Computed values

Calculations on Ni3P(110) (I-4) on Sb(0001) (R-3m) with r2SCAN+rVV10 yield an ideal work of separation (W_sep) of 1.21 J/m², a closest atomic contact across the interface of 2.49 angstrom and a contact potential difference Φ(Ni3P) − Φ(Sb) of 0.625 eV.